Calculated properties

* bare Cu(100), surface Cu atom (bonded to 8 Cu, and to N of the adsorbate; 0.1 Å above the adsorbate-free surface's top heavy atom) beside intact adsorbed aniline, coverage 0.99 per nm²: RPBE ΔSCF on r2SCAN+rVV10 geometries (remark: its lab check passed, but had no case like this) E_B(Cu 2p3/2) (E_F = 0, calibrated to one experimental line) 932.49 eV, XPS chemical shift of Cu 2p3/2 from the substrate component -0.32 eV
* bare, unpassivated (111) Cu2O, surface Cu atom (bonded to O; 1.0 Å below the adsorbate-free surface's top heavy atom; one of 3 alike) beside reacted SiH2(NHtBu)2 (split into C8H21N2Si (on Cu and O) and OH (with O from the slab, with no bond to the surface)), coverage = 0.81/nm2: PBEsol ΔSCF on r2SCAN+rVV10 geometries (remark: its lab check passed, but had no case like this; another termination may be more stable; the surface is metastable, as it has a lower form; includes a rearrangement of the slab; its calibration, in a metal, may not carry over; other products may be lower; less sure for a transition metal in a compound) BE(Cu 2p3/2) relative to E_vac of the surface prior to adsorption (single-line experimental calibration) 937.51 eV